Calculated properties

In₉Ni₂Ca (P6/mmm) by r2SCAN => modulus of rigidity 13.7 GPa, Young's modulus 38.1 GPa, Poisson ratio (ν) 0.39, crystallographic density D_x 7.08 g/cm3, bulk modulus 57.8 GPa, universal anisotropy 1.1
ordered Ga₀.₂Al₀.₈Sb (Imm2) by r2SCAN+rVV10 => modulus of rigidity 32.7 GPa, Young's modulus 82.4 GPa, Poisson ratio (ν) 0.26, crystallographic density D_x 4.50 g/cm3, bulk modulus 57.1 GPa, universal anisotropy 0.46
CuZr₂Si₄ (Cmcm) by r2SCAN => modulus of rigidity 98.2 GPa, Young's modulus 237 GPa, Poisson ratio (ν) 0.21, crystallographic density D_x 5.31 g/cm3, bulk modulus 133 GPa, universal anisotropy 0.38
Zr15VO32 (P1) by r2SCAN+U => modulus of rigidity 87.0 GPa, Young's modulus 228 GPa, Poisson ratio (ν) 0.31, crystallographic density D_x 5.69 g/cm3, bulk modulus 199 GPa, universal anisotropy 0.41
La₂CaBaSe₄ (P2/m) by r2SCAN+rVV10 => modulus of rigidity 32.4 GPa, Young's modulus 82.3 GPa, Poisson ratio (ν) 0.27, crystallographic density D_x 5.46 g/cm3, bulk modulus 59.4 GPa, universal anisotropy 1.9
ZrScSe₃ (P6̄c2) by r2SCAN => modulus of rigidity 36.0 GPa, Young's modulus 85.7 GPa, Poisson ratio (ν) 0.19, crystallographic density D_x 5.08 g/cm3, bulk modulus 45.1 GPa, universal anisotropy 0.43
Zr₂Ge (I4/mmm) by r2SCAN => modulus of rigidity 63.3 GPa, Young's modulus 162 GPa, Poisson ratio (ν) 0.28, crystallographic density D_x 7.06 g/cm3, bulk modulus 124 GPa, universal anisotropy 1.4
ZnGeAsP (Cc) by r2SCAN => modulus of rigidity 49.4 GPa, Young's modulus 122 GPa, Poisson ratio (ν) 0.24, crystallographic density D_x 4.79 g/cm3, bulk modulus 76.8 GPa, universal anisotropy 0.47